Task: estimate the CHGNet 0.3.0 (machine-learned potential) result for SrPbMgMoO6 in I-4 (remark: doubtful: the cell and its end members may not have kept one structure).
Answer: alloy formation enthalpy from the I4/m parent compounds Sr2MgMoO6 and Pb2MgMoO6 0.142 meV/atom